r²SCAN predicts that Mg-site Sc (Sc_Mg) in MgZn7Se8 [F-43m] (atomically ordered alloy) has a Bader charge of the Sc atom in charge state +1 of 1.79 e.